| formula | symmetry | theory | result |
|---|---|---|---|
| PdRhIrO6 | P-31c | DFT-r2SCAN | Pd 4d partial density of states at the Fermi level per eV per Pd atom 0.34; Rh 4d partial density of states at the Fermi level per eV per Rh atom 0.42; Ir 5d partial density of states at the Fermi level per eV per Ir atom 0.35; O 2p partial density of states at the Fermi level per eV per O atom 0.15 |
| CaMg₄Rh₂ | P4₂/mnm | DFT-r2SCAN | Ca 3d partial density of states at the Fermi level per eV per Ca atom 0.22; Rh 4d partial density of states at the Fermi level per eV per Rh atom 0.32 |
| PdPtCuAl | F4̄3m | DFT-r2SCAN | Pd 4d partial density of states at the Fermi level per eV per Pd atom 0.31; Pt 5d partial density of states at the Fermi level per eV per Pt atom 0.32; Cu 3d partial density of states at the Fermi level per eV per Cu atom 0.11; Al 3p partial density of states at the Fermi level per eV per Al atom 0.39 |
| YFe₉Al₂ | P4/mbm | DFT-r2SCAN | Y 4d partial density of states at the Fermi level per eV per Y atom 0.55; Fe 3d partial density of states at the Fermi level per eV per Fe atom 0.64; Al 3p partial density of states at the Fermi level per eV per Al atom 0.25 |
| Sc₅Cu₄Ga | P4/mmm | DFT-r2SCAN | Sc 3d partial density of states at the Fermi level per eV per Sc atom 0.84; Cu 3d partial density of states at the Fermi level per eV per Cu atom 0.11; Ga 4s partial density of states at the Fermi level per eV per Ga atom 0.021; Ga 4p partial density of states at the Fermi level per eV per Ga atom 0.30 |
| ScTi₃Sn₂C₂ | P3m1 | DFT-r2SCAN | Sc 3d partial density of states at the Fermi level per eV per Sc atom 0.38; Ti 3d partial density of states at the Fermi level per eV per Ti atom 0.69; Sn 5s partial density of states at the Fermi level per eV per Sn atom 0.022; Sn 5p partial density of states at the Fermi level per eV per Sn atom 0.19; C 2p partial density of states at the Fermi level per eV per C atom 0.041 |
| La₂Ni₄AuSi₃ | P4̄m2 | DFT-r2SCAN | La 5d partial density of states at the Fermi level per eV per La atom 0.72; La 4f partial density of states at the Fermi level per eV per La atom 0.084; Ni 3d partial density of states at the Fermi level per eV per Ni atom 0.68; Au 5d partial density of states at the Fermi level per eV per Au atom 0.18; Si 3p partial density of states at the Fermi level per eV per Si atom 0.56 |
| CuPdS₂ | Pmna | DFT-r2SCAN | Cu 3d partial density of states at the Fermi level per eV per Cu atom 0.34; Pd 4d partial density of states at the Fermi level per eV per Pd atom 0.12; S 3p partial density of states at the Fermi level per eV per S atom 0.29 |
| YAsSe | P4/nmm | DFT-r2SCAN | Y 4d partial density of states at the Fermi level per eV per Y atom 0.053; As 4s partial density of states at the Fermi level per eV per As atom 0.024; As 4p partial density of states at the Fermi level per eV per As atom 0.18; Se 4p partial density of states at the Fermi level per eV per Se atom 0.086 |
| La₄CoCu | P2₁/m | DFT-r2SCAN | La 5d partial density of states at the Fermi level per eV per La atom 1.05; La 4f partial density of states at the Fermi level per eV per La atom 0.10; Co 3d partial density of states at the Fermi level per eV per Co atom 0.55; Cu 3d partial density of states at the Fermi level per eV per Cu atom 0.071 |
| CrNi9Cu2 | P4/mmm | DFT-r2SCAN | Cr 3d partial density of states at the Fermi level per eV per Cr atom 0.92; Ni 3d partial density of states at the Fermi level per eV per Ni atom 0.73; Cu 3d partial density of states at the Fermi level per eV per Cu atom 0.18 |
| Sc₃ZnN | Cmmm | DFT-r2SCAN | Sc 3d partial density of states at the Fermi level per eV per Sc atom 0.54; Zn 3d partial density of states at the Fermi level per eV per Zn atom 0.008; N 2p partial density of states at the Fermi level per eV per N atom 0.016 |